First-principles data

Task: estimate the r2SCAN with HSE06 band edges result for Si on Hf's site in HfZrO4 (P-1) (an ordered alloy) (remark: the host's gap may be too narrow).
Answer: transition level above valence band (-1/-2) 4.88 eV and transition level below conduction band (-1/-2) 0.49 eV

Q: What does PBE0-D3(BJ)//ωB97X-D3(BJ) give for dissociative ionization of gaseous Cu(CO)2 to Cu(CO)⁺ + CO + 2e⁻ by electron impact (remark: not checked against measurements)?
A: The thermochemical threshold energy at 0 K is 8.03 eV.

Task: estimate the r2SCAN result for an O vacancy near the interface of SiO2 on the ±c polar faces of 4H-SiC (interface 2 between 4H-SiC (C face, (000-1)) and amorphous SiO2, 2.5 Å into the SiO2, 2 Si nearest neighbours) (remark: one site in one model; one charge is only metastable; the same calculation in HSE06 missed its lab check).
Answer: transition level above valence band of 4H-SiC (+2/0) -0.05 eV, transition level above valence band of 4H-SiC (+1/0) -0.44 eV, transition level above valence band of 4H-SiC (0/-1) 3.20 eV and transition level above valence band of 4H-SiC (-1/-2) 3.65 eV

Task: estimate the r2SCAN result for a Zn atom (bonded to 4 O; 3.19 Å from the defect) at interstitial H (charge -1; as a hydroxyl; nearest metals Zn at 2.2 Å, Zn at 2.3 Å, In at 2.5 Å, In at 2.6 Å and In at 2.7 Å) in non-crystalline InGaZnO4 formed by cooling at 270 kelvin per picosecond (remark: such values missed their lab check; a learned potential made the glass; metals trap two of the electrons, and in HSE06 such forms are almost never as stable as charge +1; includes a lasting rearrangement of the glass).
Answer: quadrupole coupling C_Q of ⁶⁷Zn 35.7 MHz and field-gradient asymmetry η 0.30

Task: estimate the r2SCAN+rVV10 result for P21/c-phase ZrO2 with 6.25% of cation sites Gd, 3.12% of cation sites Ti and 1.56% of O sites vacant to compensate charge (stress-free, Zr29Gd2TiO63 SQS supercell, one configuration) (remark: not checked against measurements).
Answer: Hill bulk modulus 170 GPa and Hill shear modulus 87 GPa

Q: What does PBEsol give for Ca-doped tetragonal (P42/nmc) ZrO2 with Ca on 3.12% of cation sites and compensating vacancies on 1.56% of O sites (epitaxially strained to the (001) plane of the polar phase at -3% biaxial strain, in its own lowest-energy orientation, single Zr31CaO63 SQS) (remark: the same calculation in r2SCAN+rVV10 missed its lab check)?
A: The energy relative to the polar Pca21 film is -19.2 meV per formula unit.

Task: estimate the LAK on r2SCAN geometries result for an O atom (neighbours Ga at 1.84 Å (which has 4 O), Ga at 1.87 Å (2 O), Ga at 1.89 Å (4 O); 2.82 Å from the defect) at an O vacancy holding one H (charge 0; as H on metal; the missing O was bonded to 3 Ga; nearest metals Ga at 1.6 Å, Ga at 1.8 Å, Ga at 2.3 Å, Ga at 3.4 Å and Ga at 3.5 Å) in amorphous gallium-zinc oxide (5:1 Ga:Zn) (remark: not checked against measurements; a learned potential made the glass; this form is never the stable one in HSE06).
Answer: isotropic ¹⁷O hyperfine coupling -49.3 MHz, principal ¹⁷O hyperfine value (smallest in size) -42.0 MHz, principal ¹⁷O hyperfine value (middle in size) -42.5 MHz and principal ¹⁷O hyperfine value (largest in size) -63.3 MHz

Q: What does CCSD(T)//ωB97X-D3(BJ) give for the gas-phase dissociation BMe3 → BMe2 + CH3 (remark: not checked against measurements)?
A: The bond dissociation energy at 0 K is 4.40 eV.

Q: What does B2GP-PLYP-D3(BJ)//ωB97X-D3(BJ) give for dissociative electron ionisation of isolated GeCl2(NH2)2 (products: GeCl2(NH2), NH2⁺, 2 e⁻) (remark: not checked against measurements)?
A: The thermochemical threshold energy at 0 K is 14.70 eV.

Q: What does ωB97M-V//PBE0-D3(BJ) give for the gas-phase reaction SiMe(NMe2)3 → SiHMe(NMe2)2 + MeN=CH2 (remark: not checked against measurements)?
A: The reaction enthalpy at 298 K is 165.4 kJ/mol, the Gibbs energy of reaction at 298 K and 1 bar is 111 kJ/mol, the Gibbs energy of reaction at 500 K and 1 bar is 72 kJ/mol and the Gibbs energy of reaction at 700 K and 1 bar is 34 kJ/mol.

Q: What does HISS give for an interstitial Ta atom in monoclinic HfO2 (total magnetic moment 0 μB for q = +5 and 1 μB for q = +4) (remark: the same atoms are lower as another defect; an unsure charge correction; the host also self-traps holes; such values missed their lab check)?
A: The vertical emission energy if radiative (hole capture at charge +4) is 1.68 eV and the vertical photoionization energy (hole release from charge +5) is 3.71 eV.

Task: estimate the non-spin-polarized r2SCAN+rVV10//rev-vdW-DF2 in VASP result for CH3N(C)CH3(ads) → CH3N(C)CH2(ads) + H(ads) on the Ru(0001) surface (remark: the same calculation in rev-vdW-DF2 missed its lab check; these minima needn't be the lowest).
Answer: forward barrier from the local minimum just before the transition state 0.829 eV and reverse barrier from the local minimum just after the transition state 0.601 eV

Q: What does PBEsol give for CaAu intermetallic (Cmcm) (structure optimized with r2SCAN, axes chosen so that b > c > a)?
A: The mean Fermi velocity is 6.60 ×10⁵ m/s.

Task: estimate the harmonic transition-state theory on r2SCAN+rVV10//rev-vdW-DF2 result for the reaction cyclo[CCHCHCHCHCH]* → CHCHCHCHCHC* on Si-terminated C49-TiSi2(021) (axes a < c < b) (remark: the same calculation in rev-vdW-DF2 missed its lab check on barriers).
Answer: log10 of the forward rate constant in s⁻¹ (200 °C) 0.2, log10 of the forward rate constant in s⁻¹ (300 °C) 2.2, log10 of the forward rate constant in s⁻¹ (400 °C) 3.7 and log10 of the backward rate constant in s⁻¹ (300 °C) 4.5

Task: estimate the RPBE result for V_Al on the Al-terminated D0_22 Al3Hf(101) surface (lowest-energy termination, no surface reconstruction) (remark: the same calculation in r2SCAN missed its lab check on pure metals' adatoms).
Answer: migration barrier (along [010]) 0.47 eV, activation energy of diffusion, formation plus migration (along [010], stoichiometric crystal at 300 °C) 0.62 eV, migration barrier (across [010]) 0.69 eV and activation energy of diffusion, formation plus migration (across [010], stoichiometric crystal at 300 °C) 0.84 eV

Q: What does r2SCAN give for GaAs (F-43m) with Ge on 6.25% of the Ga sites (1.4×10²¹ cm⁻³) (periodic array of neutral dopants, at the undoped r2SCAN lattice, no spin-orbit coupling) (remark: the same calculation in HSE06 missed its lab check; the sampled k-points may miss some valleys)?
A: The rise of the absorption edge (undoped host with as many electrons in jellium) is 0.943 eV, the optical effective mass (undoped host with as many electrons in jellium) is 0.233 m_e and the unscreened plasma energy (undoped host with as many electrons in jellium) is 2.85 eV.